DFT results

## the aqueous cleavage of the Ge-O bond of GeF3-OSi(OH)3 (a cluster model of a silicate of Ge) by HF2⁻, 3 further explicit waters, etchant at 1 mol/L, associative path
LC-ωPBE-D3(BJ)/SMD//B3LYP-D4 results
remark: this method missed its lab check
Gibbs energy of the first intermediate relative to the separated reactants (adduct, 25 °C): -56.5 kJ/mol
Gibbs energy of the second transition state relative to the separated reactants (Ge-O forms, 25 °C): -40.1 kJ/mol
Gibbs energy of the second intermediate relative to the separated reactants (adduct, 25 °C): -72.8 kJ/mol
Gibbs energy of the third transition state relative to the separated reactants (3 H transfers, 25 °C): -60.8 kJ/mol
Gibbs energy of the third intermediate relative to the separated reactants (adduct, 25 °C): -62.7 kJ/mol
Gibbs energy of the fourth transition state relative to the separated reactants (Ge-O breaks, 25 °C): -36.3 kJ/mol